First-principles data

With LDA, we obtain for MnS2 in P63mc a net spin moment of 0.88 Bohr magnetons per atom.
Calculations on a thin film exposing the (110) face of K<sub>2</sub>NiO<sub>2</sub> (≈11 Å thick, Ni → Co substitution at the outermost Ni sites) with N12-SX yield a net spin moment of 0.50 Bohr magnetons per atom.
With r2SCAN+rVV10, we obtain for tetragonal Ag<sub>2</sub>Al<sub>2</sub>Co in I4mm a net spin moment of 0.21 Bohr magnetons per atom.
With mBEEF, we obtain for a (10-10) slab of trigonal Al<sub>4</sub>Fe<sub>7</sub>Ga in P-3m1 (film 7.0 angstroms in thickness) (remark: doubtful: the cells may differ in a second way, such as a distortion that only some of them made, so their differences needn't come from the stated change) a net spin moment of 1.36 Bohr magnetons per atom.
With r2SCAN, we obtain for a (110) slab of tetragonal AlMnSi in I4mm (film 4.2 angstroms in thickness) a net spin moment of 0.67 Bohr magnetons per atom.
With HSEsol, we obtain for a (100) slab of orthorhombic Fe<sub>2</sub>Pt<sub>3</sub> in Fdd2 (film 4.6 angstroms in thickness) a net spin moment of 1.61 Bohr magnetons per atom.
With r2SCAN+rVV10, we obtain for monoclinic Ag<sub>3</sub>Ni<sub>2</sub>O<sub>6</sub>Pt in C2/m a net spin moment of 0.25 Bohr magnetons per atom.
With WC, we obtain for a (110) slab of tetragonal F<sub>8</sub>Fe<sub>2</sub>Mn in I-42m (film 10.0 angstroms in thickness) (remark: not the ground state; doubtful: the result may owe much to the strain of another method's geometry) a net spin moment of 1.35 Bohr magnetons per atom.
With r2SCAN, we obtain for a (100) slab of tetragonal CoCu<sub>2</sub>Pt in I-4m2 (film 5.5 angstroms in thickness) a net spin moment of 0.58 Bohr magnetons per atom.
With PBEsol, we obtain for a (11-20) slab of rhombohedral Al<sub>2</sub>Co<sub>3</sub>Cu<sub>2</sub> in R3m (film 3.9 angstroms in thickness) a net spin moment of 0.72 Bohr magnetons per atom.
With LDA, we obtain for cubic HfIrMnRh in F-43m a net spin moment of 1.18 Bohr magnetons per atom.
Calculations on a thin film exposing the (11-20) face of CN<sub>2</sub>O<sub>2</sub>Sm<sub>2</sub> (ca. 10 Å thick) with PBEsol yield a net spin moment of 1.43 Bohr magnetons per atom.